First-principles data

Task: estimate the TASK result for LaFe2Ge2 (I4/mmm, No. 139) (+1.6% uniaxial deformation along [100], cell otherwise fixed).
Answer: electronic DOS in a window of about ±0.2 eV centered on the Fermi energy 0.631 states/eV per atom

Task: estimate the vdW-DF3-opt2 result for CSi3 (P-3m1).
Answer: electronic DOS in a window of about ±0.2 eV centered on the Fermi energy 0.177 states/eV per atom